Within r2SCAN + spin-orbit coupling, C10H8N6 [P21] is found to have a spin splitting ΔE_VB of 0.00 meV and a SOC-induced conduction-band spin splitting of 0.00 meV.

Within DFT (r2SCAN), SrAg₅Ga₇ [Imm2, orthorhombic] is found to have an atomic volume of 19 Å3/atom.